Calculated properties

Formula & Symmetry & System & Theory & Remark & Result \\
\hline
La0.625Ca0.375VO3 & Pnma & random substitutional alloy & r2SCAN+U & - & average magnitude of the local V spin moment (atomic spheres) 1.21 Bohr magnetons \\
Cd4ZnSe5 & R3m & Zn on Cd's site, site 3a at 0 0 0.2, in the growth that favours it most & r2SCAN+rVV10 with HSE06 band edges & - & E_form at the VBM (q = 0) -0.02 eV \\
triclinic nickel metavanadate & - & neutral vanadium monovacancy, 2i site at (0.45, 0.71, 0.47), V-rich conditions & r2SCAN+U & - & total moment difference (final − initial) -3 Bohr magnetons \\
PrYbSe3 & Cmcm & (021) surface, ending in half a plane of Yb over Se & r2SCAN+rVV10 & - & half the trace of the surface stress tensor (tensile positive) -0.3 N/m \\
K2HgO2 & I4/mmm & (110) surface, ending in K2HgO2 over K2HgO2 & r2SCAN & - & surface energy γ 0.2 J m-2 \\
MoO6Sn2(101) surface & P4_2/mnm & outermost layer O, subsurface Sn, O, O and Mo & r2SCAN+U & - & magnetic moment within the atomic spheres of the uppermost Mo atoms 0.00 Bohr magnetons \\
α-titanium aluminum carbide 312 & - & interstitial Al diffusion, path: the easiest & r2SCAN on a learned potential's paths & - & diffusion energy barrier 0.20 eV \\
dilithium naphthalenedicarboxylate (C12H6Li2O4) & P2_1/c & H monovacancy, reduced coordinates (0.5, 0.05, 0.17), position 4e & r2SCAN+rVV10 with HSE06 band edges & further charges may be stable & (+/0) level relative to the valence band maximum 0.59 eV; (+/0) level's depth below the conduction band minimum 2.68 eV \\